First-principles data

SF4 adsorbed on the clean α-Al2O3(0001) surface, molecular adsorption, coverage 0.73 nm⁻² by RPBE-D3//r²SCAN+rVV10 (remark: not checked against measurements; partly dissociated, with a bond stretched by over 18%; at best metastable, as a reacted form is lower in r2SCAN+rVV10) -> adsorption energy E_ads (negative = exothermic) -1.60 eV
N2H4 adsorbed on Ru(0001) precovered with 5.9 O per nm², 1.02 nm² cell by RPBE//rev-vdW-DF2 (remark: the same calculation in rev-vdW-DF2 missed its lab check on clean surfaces) -> E_ads (negative if bound) -0.90 eV, ΔΔE_ads vs. clean surface (positive = weaker binding) -0.12 eV
InMe3 adsorbed on β-Si3N4(0001) with 6.0 OH and 6.0 NH per nm², molecular adsorption, coverage 0.67 nm⁻² by RPBE-D3//r²SCAN+rVV10 (remark: not checked against measurements; the surface is metastable, as it has a lower form) -> adsorption energy E_ads (negative = exothermic) -0.61 eV
XeF2 adsorbed on hydroxylated rutile SnO2(110), with 4.7 terminal OH and 4.7 bridging OH per nm², coverage 0.78 per nm², intact by rev-vdW-DF2//r²SCAN+rVV10 (remark: not checked against measurements; depends on the slab's thickness) -> adsorption energy E_ads (negative = exothermic) -0.36 eV
CH2/monoclinic HfO2(-111) adsorption system, bare surface, molecular adsorption, coverage 0.76 nm⁻² by rev-vdW-DF2//r²SCAN+rVV10 (remark: not checked against measurements; a bond of the surface opens) -> adsorption energy E_ads (negative = exothermic) -3.17 eV
MoBr4 adsorbed on the Si-terminated Mo3Si(110) surface by optB88-vdW//rev-vdW-DF2 (remark: the same calculation in rev-vdW-DF2 missed its lab check) -> E_ads (negative if bound) -3.52 eV, reaction energy of formation from solid molybdenum, gaseous HBr and gaseous H2 -4.69 eV
adsorbed WCl5 on a dried amorphous SiO2 surface having strained, exposed Si atoms and 1.4 free OH groups per nm², molecular adsorption, coverage 0.69 nm⁻² by ωB97M-V//r²SCAN+rVV10 (remark: the same calculation in r2SCAN+rVV10 missed its lab check; one small patch, and a learned potential made the glass; the surface is metastable, as it has a lower form; at best metastable, as a reacted form is lower in r2SCAN+rVV10; a bond of the surface opens) -> adsorption energy E_ads (negative = exothermic) -1.44 eV
O2 adsorbed on bare hexagonal La2O3(0001), coverage 0.83 per nm², intact by r²SCAN+rVV10 (remark: not checked against measurements) -> adsorption energy E_ads (negative = exothermic) -0.17 eV